Task: estimate the r2SCAN+rVV10 with HSE06 band edges result for Ti5Se4 (110) on top of MgSe (100) (remark: this method failed a lab check: a barrier's change between two metals on one substrate).
Answer: electron barrier 0.391 eV and hole barrier 2.15 eV

Task: estimate the r2SCAN+rVV10 with HSE06 band edges result for HfN (100) on top of MgO (100) (remark: this method failed a lab check: a barrier's change between two metals on one substrate).
Answer: electron barrier 1.89 eV and hole barrier 4.80 eV

Task: estimate the r2SCAN+rVV10 result for Fm-3m NaF(100) on Immm Rb2PtS2(001).
Answer: work of separation 0.263 J/m², shortest distance across 2.71 Å and interface dipole 0.567 eV

Q: What does r2SCAN give for the Al3Ba–HfSiO4 interface (remark: a learned potential made the glass; this method failed a lab check: effective work function on HfO₂)?
A: The effective work function is 3.63 eV.